monoclinic RbCd3Br7 [#12]; r2SCAN+rVV10; me*[010] 0.28 mₑ; electron effective mass at 18° from [101] 0.32 mₑ; electron effective mass at 3° from [10−1] 0.46 mₑ
Sn4AsTe2S [P2/m]; r2SCAN+rVV10; ⟨V_Bader⟩(Sn) 23.6 Å3; ⟨V_Bader⟩(As) 27.4 Å3; ⟨V_Bader⟩(Te) 35.2 Å3; ⟨V_Bader⟩(S) 26.4 Å3
monoclinic Sc6CO2N3 [#12]; r2SCAN; CIELAB lightness 54; a* -4; CIELAB b* -4; metric chroma C*ab 6
monoclinic vanadium(III) oxyfluoride (VOF) [#14]; HSE06; theoretical minimum direct band gap 3.93 eV
C8H2CdCl2O4 [P21/c]; r2SCAN+rVV10; per-atom electron population of the occupied Cd(4d) states 10; occupied Cd 4d band center relative to the valence band maximum -6.29 eV; per-atom electron population of the occupied H(1s) states 0.7; occupied H 1s band center relative to the valence band maximum -5.66 eV; per-atom electron population of the occupied C(2p) states 2.5; occupied C 2p band center relative to the valence band maximum -5.06 eV
Ni2Te3O8 [C2/c]; r2SCAN+U; Pugh's ductility index (B/G) 1.50; speed of sound (longitudinal) 4.38 km/s; transverse acoustic velocity 2.60 km/s; average sound speed v_avg 2.88 km/s; Debye temperature 354 K; κph,min 0.91 W/m-K
natisite-type lithium vanadyl silicate; r2SCAN+U; V NQCC (absolute value) 14.4 MHz; highest pure quadrupole resonance frequency of vanadium 3.09 MHz; Si-site Vzz 0.101 ×10²¹ V/m²; EFG asymmetry parameter η at the Si site 0.02
monoclinic Li2Co(SO4)2 [#14]; r2SCAN+U; Li-site Vzz -0.067 ×10²¹ V/m²; EFG asymmetry parameter η at the Li site 0.41; Li NQCC (absolute value) 0.065 MHz; highest pure quadrupole resonance frequency of lithium 0.033 MHz; Co-site Vzz 8.73 ×10²¹ V/m²; EFG asymmetry parameter η at the Co site 0.75
tetragonal holmium thiophosphate (HoPS4) [#142]; HSE06 (remark: 4f levels left out); theoretical minimum direct band gap 3.23 eV
Au7Zn2Ga [C2/c]; r2SCAN; average net Bader charge per Au atom -0.31 e; average net Bader charge per Zn atom 0.69 e; average net Bader charge per Ga atom 0.78 e
monoclinic Ba2VBr6 [#14]; r2SCAN+U+rVV10; atomic volume 32 Å^3/atom
monoclinic WCo2Ni6 [#12]; r2SCAN; average net Bader charge per W atom 0.80 e; average net Bader charge per Co atom 0.01 e; average net Bader charge per Ni atom -0.14 e
Na2TlYCl6 [R-3]; HSE06; theoretical minimum direct band gap 5.52 eV; theoretical SOC-corrected band gap 5.10 eV; theoretical SOC-corrected minimum direct gap 5.10 eV
trigonal TiVI6 [#162]; HSE06; theoretical energy band gap 1.3 eV
monoclinic cobalt diphosphide (CoP2) [#14]; r2SCAN shifted to the HSE06 gap; theoretical absorption onset relative to the band gap 0.42 eV; direct absorption onset at α = 10 μm⁻¹ 1.38 eV; direct absorption coefficient at 589 nm 25 per μm; ideal solar cell efficiency η (thickness L = 0.5 μm, direct absorption) 18.2 %
orthorhombic KH2SCl [#51]; HSE06; theoretical minimum direct band gap 5.70 eV; theoretical SOC-corrected band gap 5.66 eV